| crystal | symmetry | method | remark | energy relative to the P6222 structure [meV/atom] |
|---|---|---|---|---|
| alpha-cristobalite SiO2 | P41212 | PBEsol+D3(BJ) | doubtful: it includes the strain energy of another functional's geometry | 0.94 |